Simulation summary

At the DFT (r2SCAN) level, CaRh5P2 (Immm) shows a G-modulus of 62.8 GPa, a Young's modulus of elasticity of 169 GPa, a Poisson's ratio of 0.34, a D_calc of 8.36 g/cm^3, a bulk modulus of 177 GPa and a universal anisotropy index A^U of 2.3.
According to r2SCAN+SOC, rhombohedral AgAlSiO4 (R3c, #161) has a valence-band spin splitting of 18 meV, a valence-band spin-splitting coefficient α of 0.12 eV Å and a conduction-band spin splitting Δ_c of 0.00 meV.
According to r2SCAN shifted to the HSE06 gap, monoclinic RbYHg2F8 (C2/m, #12) has an index of refraction for b-polarized light (589 nm) of 1.60, a refractive index n for 589 nm light polarised at 21° to the c axis of 1.61 and a n(589 nm) at 13° from the a axis of 1.62.
At the DFT (r2SCAN) level, Y3Au3Ga8 (C2/m) shows an average Y Bader charge of 1.69 e, an average Au Bader charge of -1.34 e and an average Ga Bader charge of -0.13 e.
At the r2SCAN+rVV10 level, orthorhombic Sn2TeS (Pmc21, #26) shows a m_e* (DOS) of 0.27 m₀, a conduction band effective density of states N_c at 300 K of 3.5e+18 cm^-3, an energy separation to the next conduction band of 0.29 eV, an effective mass of holes of 0.22 m₀, a valence band DOS mass of 0.27 m₀ and a hole effective density of states (Nv) at 300 K of 3.6e+18 cm^-3.
At the DFT (r2SCAN) level, Sc4Rh2Ag (R-3m) shows a computed E_gap of 0.00 eV.
Experiment gives CrVO4 (Cmcm) an ordered moment of 2.1 μB (for Cr, 4.2 K). At the r2SCAN+U level, CrVO4 (C2/m) shows a Cr magnetic moment of 2.32 Bohr magnetons and a V magnetic moment of 0.19 Bohr magnetons.
According to r2SCAN+SOC, tetragonal Cu2GaAlS4 (I-42m, #121) has a valence-band spin splitting of 0.00 meV, a valence-band spin-splitting coefficient α of 0.07 eV Å, a conduction-band spin splitting Δ_c of 0.00 meV and a spin-splitting parameter α of the conduction band of 0.06 eV Å.
According to r2SCAN+U, tetragonal CrGeIrO6 (P42nm, #102) has a computed E_g^dir of 0.12 eV.
According to r2SCAN+U, rhombohedral CaCoF6 (R-3, #148) has a bandgap pressure coefficient α_P of -47.8 meV/GPa, a computed hydrostatic deformation potential of the gap (dE_g/dlnV) of 1.03 eV, a computed logarithmic volume derivative of the minimum direct bandgap of 0.79 eV, a slope of ln(magnetic moment) vs. ln(volume) of 0.08 and a bulk modulus of 21.7 GPa.
At the DFT (r2SCAN) level, SrCd2Ge2 (I4/mmm) shows an ε_1 at 633 nm of 5.0 and an ε″(633 nm) of 18.
According to DFT (r2SCAN), trigonal HfTiInN (P-3m1, #164) has an Im ε_inter at ħω = 3 eV of 14 and an Im ε_inter at ħω = 5 eV of 11.
At the DFT (r2SCAN) level, monoclinic Na2Al2SnS6 (C2/m, #12) shows a m_e* of 0.84 m₀.
According to DFT (r2SCAN), tetragonal SrMgAsH (P4/nmm, #129) has a Mg quadrupolar coupling constant C_Q (absolute value) of 1.02 MHz, a highest Mg NQR frequency of 0.307 MHz, a V_zz(As) of 1.43 ×10²¹ V/m², an EFG asymmetry parameter η at the As site of 0.00, an As quadrupolar coupling constant C_Q (absolute value) of 10.7 MHz and a highest As NQR frequency of 5.37 MHz.
According to DFT (r2SCAN), Nb2W3Mo2 (R-3m) has a V_zz(Nb) of 1.28 ×10²¹ V/m², an EFG asymmetry parameter η at the Nb site of 0.00, a Nb quadrupolar coupling constant C_Q (absolute value) of 9.88 MHz, a highest Nb NQR frequency of 1.65 MHz, a V_zz(Mo) of 0.29 ×10²¹ V/m² and an EFG asymmetry parameter η at the Mo site of 0.00.
According to DFT (r2SCAN), Yb2GeS4 (P21/m) has a D_calc of 5.81 g/cm^3.